Calculated properties

compound  space group  system  functional  result
Hf3FeRh2  No. 123  substitutional Au impurity at the Rh site, 1 out of 8  DFT (PBEsol)  density of states N(E) averaged over approximately EF ± 0.4 eV 0.764 states/eV per atom; spin polarization near the Fermi level 11.78 %; total spin moment per cell 2.451 μ_B; largest single-site spin moment (m_max) 0.950 μ_B
La4Pt3Zn  No. 25  substitutional Hg impurity at the Zn site, 1 out of 4  DFT (PBEsol)  density of states N(E) averaged over approximately EF ± 0.4 eV 0.797 states/eV per atom
TaNbCo2Cu2  No. 8  neutral antisite Co on the Nb sublattice (next to 3 Co, 9 Cu, 1 Nb and 3 Ta), 36-atom supercell  HSE12s  density of states N(E) averaged over approximately EF ± 0.4 eV 0.618 states/eV per atom
ZrTaSn2Se8  No. 10  -  rVV10  density of states N(E) averaged over approximately EF ± 0.4 eV 0.350 states/eV per atom
In8N5P3  Pm  -  HSE06 hybrid DFT  density of states N(E) averaged over approximately EF ± 0.4 eV 0.049 states/eV per atom
GeSi3C  R3m  -  HSE06 hybrid DFT  density of states N(E) averaged over approximately EF ± 0.4 eV 0.048 states/eV per atom
MnGaAl  No. 38  substitutional Zn impurity at the Al site (site 1 of 2), 1 out of 12  SOGGA  density of states N(E) averaged over approximately EF ± 0.4 eV 0.593 states/eV per atom; spin polarization near the Fermi level -0.01 %; total spin moment per cell 14.82 μ_B; largest single-site spin moment (m_max) 1.478 μ_B
Au4InSb  P2/c  neutral In-on-Sb antisite, 24-atom cell  r2SCAN meta-GGA  density of states N(E) averaged over approximately EF ± 0.4 eV 0.342 states/eV per atom